{"compound": "C₈H₁₆CoO₁₂", "space_group": "#2", "method": "r2SCAN+U+rVV10", "volume [Å³ per atom]": 9}
{"compound": "ordered LaGe₁.₅Si₀.₅", "space_group": "#44", "method": "r²SCAN", "volume [Å³ per atom]": 24}
{"compound": "C₁₂H₁₁ClO", "space_group": "#9", "method": "r2SCAN+rVV10", "volume [Å³ per atom]": 9}
{"compound": "Hf-Ir-Au compound Hf₃Ir₂Au₃", "space_group": "#189", "method": "r²SCAN", "volume [Å³ per atom]": 18}
{"compound": "strontium chromium nitride SrCrN₃", "space_group": "#11", "method": "r²SCAN", "volume [Å³ per atom]": 14}
{"compound": "rubidium titanium bromide Rb₃TiBr₆", "space_group": "#14", "method": "r2SCAN+U+rVV10", "volume [Å³ per atom]": 35}
{"compound": "LaYScTe3", "space_group": "P21/m", "method": "r2SCAN+rVV10", "volume [Å³ per atom]": 31}
{"compound": "Y-Rh-Ir-Ga compound Y₂RhIrGa", "space_group": "#44", "method": "r²SCAN", "volume [Å³ per atom]": 20}
{"compound": "Ti-Nb-Ir compound TiNb₂Ir₉", "space_group": "#123", "method": "r²SCAN", "volume [Å³ per atom]": 15}
{"compound": "Rb₂CeTe₃O₁₂", "space_group": "#166", "method": "r²SCAN", "volume [Å³ per atom]": 16}
{"compound": "Y2Zn5Al3", "space_group": "P-4m2", "method": "r²SCAN", "volume [Å³ per atom]": 18}
{"compound": "cesium yttrium copper phosphide CsYCu₂P₂", "space_group": "#164", "method": "r²SCAN", "volume [Å³ per atom]": 22}
{"compound": "Cu3OF5", "space_group": "Pc", "method": "r²SCAN", "volume [Å³ per atom]": 11}
{"compound": "Zr-In-Ga compound Zr₅InGa₂", "space_group": "#140", "method": "r²SCAN", "volume [Å³ per atom]": 21}
{"compound": "V7Mo3Cr2", "space_group": "I4/mmm", "method": "r²SCAN", "volume [Å³ per atom]": 14}
{"compound": "ScRuIrSi", "space_group": "F-43m", "method": "r²SCAN", "volume [Å³ per atom]": 14}